First-principles data

formula & space group & case & functional & remark & result \\
\hline
BeHgGe2As4 & I-42m & - & DFT (r2SCAN) & - & formation energy per atom -0.1 eV/atom \\
rhombohedral NaAg2YCl6 & R-3 & - & SevenNet-l3i5 (machine-learned potential) & - & formation energy per atom -1.5 eV/atom \\
trigonal Fe7Al2 & P-3m1 & at 9 GPa & MEAM (force field) & without LO-TO splitting & top zone-centre optical mode 378 1/cm \\
orthorhombic NbWMo4 & Cmmm & - & hybrid DFT (HSE06) & - & electronic DOS in a window of about ±0.2 eV centered on the Fermi energy 0.400 states/eV per atom \\
trigonal MgCd7SSe7 & P3m1 & - & r²SCAN+rVV10 & - & hole effective mass mh* harmonically averaged over directions 0.365 m_0 \\
Ba2CaRuSe6 & I4/m & - & DFT (r2SCAN) & - & C33 90.51 GPa; C44 13.77 GPa; maximum atom-resolved spin moment 0.000 μ_B; VRH Poisson's ratio 0.320; vL (polycrystal) 3.940 km s⁻¹; S-wave velocity of the polycrystalline material 2.026 km s⁻¹ \\
monoclinic PbCd3Te4 & Cm & - & DFT (PBEsol) & - & softest optical mode frequency at q = 0 (negative if unstable) 21.52 1/cm \\
hexagonal ZrTiAs2 & P-6m2 & - & DFT (r2SCAN) & - & cell parameter a 3.741 Å; unit-cell parameter c 12.45 Å; mass per unit volume 6.356 g/cm^3; average distance from each atom to its closest neighbor 2.619 Å \\